Simulation summary

r²SCAN+rVV10 gives the reaction Ge-H* + GeCl4 → Ge-Cl* + GeHCl3 on hydrogen-passivated Si0.5Ge0.5(100)-(2×1) surface with a single H on every dimer atom (lateral cell area: 1.22 nm²) (remark: one random arrangement of the alloy) a d(Ge–Cl) of the new bond in the product of 2.19 Å.